Computed values

Compound; Case; Theory; Remark; Result
a-InGaZnO (In:Ga:Zn = 1:1:2); Ga atom (bonded to 4 O at 1.80 to 1.90 Å), pristine, quenched model 7; HSE06 on r2SCAN geometries; "such values missed their lab check; a learned potential made the glass; the sign means little, as η is near 1"; C_Q (e²qQ/h) of ⁷¹Ga 14.5 MHz
Si₂Cl₆ on (131)-oriented C54 TiSi₂ with a mixed Si/Ti terminating layer (crystal axes chosen so that a < b < c); -; RPBE//rev-vdW-DF2; the same calculation in rev-vdW-DF2 missed its lab check; "adsorption energy E_ads (negative = bound) 0.22 eV; ΔEf (vs. HCl(g), SiH₄(g), H₂(g)) -3.79 eV"
gas-phase formation of ZrF₃I and SiH₂FI from ZrF₄ and SiH₂I₂ via ligand exchange; -; transition-state theory with Eckart tunneling on ωB97M-V//ωB97X-D3(BJ); not checked against measurements; "log10 k at 100 °C (high-pressure limit, k in cm³ molecule⁻¹ s⁻¹) -19.9; log10 k at 200 °C (high-pressure limit, k in cm³ molecule⁻¹ s⁻¹) -18.7; log10 k at 300 °C (high-pressure limit, k in cm³ molecule⁻¹ s⁻¹) -18.0; log10 k at 400 °C (high-pressure limit, k in cm³ molecule⁻¹ s⁻¹) -17.4"
the aqueous oxidation of the Si-Si bond of SiH2F-SiH3 (a cluster model of silicon) by ClO⁻; 3 further explicit waters, etchant at 1 mol/L, multistep oxidation; PBE0-D3(BJ)/SMD//B3LYP-D4; "this method missed its lab check; no saddle was found, so a constrained structure stands in for it"; relative Gibbs energy of TS1 (Si-O formation, 25 °C, separated reactants taken as zero) 41.6 kJ mol⁻¹
adsorbate-free hexagonal La₂O₃(0001); "surface O atom (bonded to H and 3 La; donating an H bond to Cl; 0.4 Å above the adsorbate-free surface's top heavy atom) beside reacted HCl (split into Cl (on La) and H (on O)), adsorbate coverage of 0.83 per nm²"; r2SCAN ΔSCF on r2SCAN+rVV10 geometries; "its lab check passed, but had no case like this; the substrate's O line converged slowly; other products may be lower"; O 1s BE shift from the substrate line (initial-state part only) 1.26 eV
SiH3SiHSiH2 adsorbed on Co/Si-terminated CoSi2(110); -; rev-vdW-DF2; "this method missed its lab check; some starts fell apart, so it may be short-lived"; ΔEf [SiH₄(g)/H₂(g) reference] -1.72 eV
Be-Zr co-doped wurtzite AlN with 8.33% Be and 8.33% Zr on the cation sites; zero stress, single Al₄₀Be₄Zr₄N₄₈ SQS, homogeneous polarization switching via the nonpolar h-BN-like phase; r2SCAN+rVV10; "this method missed its lab check; real films switch at far lower fields"; "intrinsic Ec from the steepest slope of the path (forward) 21.6 MV/cm; intrinsic Ec from the steepest slope of the path (backward) 22.8 MV/cm"
single Co adatom on the Al(111) surface whose outermost layer is one-quarter Bi; -; DFT-PBEsol; "not checked against measurements; the adatom is metastable, as it's lower once it enters or rearranges the surface; the adatom is partly embedded, or the surface buckles under it; the added element's arrangement is assumed"; "surface migration energy by the hopping mechanism, easiest direction 0.591 eV; Ea for exchange with a surface atom 0.135 eV"